DFT results

With DFT-PBEsol, we obtain for SnGaFe₆ (space group P-6m2) (spin-paired calculation) a lattice parameter a of 5.162 Å, a c-axis lattice parameter of 4.063 Å and a mass density of 9.272 g/cm^3.